First-principles data

Within DFT (r2SCAN), tetragonal Sr$_{2}$Pd$_{4}$BiAs$_{3}$ in P-4m2 is found to have an average atomic basin volume of strontium from Bader analysis of 18.8 Å3, an average atomic basin volume of palladium from Bader analysis of 21.0 Å3, an average atomic basin volume of bismuth from Bader analysis of 25.2 Å3 and an average atomic basin volume of arsenic from Bader analysis of 22.1 Å3.

Within r2SCAN + SOC, Cr2RhIr in Pmm2 is found to have a MAE/V of 5.41 MJ/m³ and a MAE of 0.91 meV per magnetic atom.

Within r2SCAN+U+rVV10, monoclinic Ge$_{2}$VI$_{6}$ in C2/m is found to have a T$_{MF}$ of 19 K, a Curie-Weiss temperature θ$_{CW}$ of 19 K and a spin wave (SW) bandwidth W$_{SW}$ of 7.3 meV.

Within r2SCAN+rVV10, triclinic C$_{14}$H$_{7}$F$_{4}$NO in P-1 is found to have a 2p-projected electron count per N site in the occupied bands of 3.5, a normalized first moment of the occupied N 2p projected density of states about the VBM of -3.67 eV, a 2p-projected electron count per F site in the occupied bands of 5.2 and a normalized first moment of the occupied F 2p projected density of states about the VBM of -6.84 eV.

monoclinic AgGeF$_{5}$ in C2/c was studied in hybrid DFT (HSE06), where its theoretical minimum direct energy gap equals 4.41 eV, its theoretical band-gap energy (incl. SOC) equals 4.25 eV and its theoretical E$_{g}$^dir (with SOC) equals 4.27 eV.

Within DFT (r2SCAN), orthorhombic Y$_{14}$ScMg in Amm2 is found to have an average volume per atom of 32.4 Å^3/atom.

Within r2SCAN+rVV10, EuRbPSe4 in #11 is found to have a magnitude of e²qQ/h at the Eu site of 160 MHz, a highest-frequency Eu NQR line of 45.4 MHz, a main component V$_{zz}$ of the EFG tensor at P of 0.57 ×10²¹ V/m² and an asymmetry parameter η of the P EFG tensor of 0.52.

Within DFT (r2SCAN), monoclinic Ta$_{2}$NbMo$_{2}$ in C2/m is found to have a ΔE$_{f}$ of -0.13 eV/atom.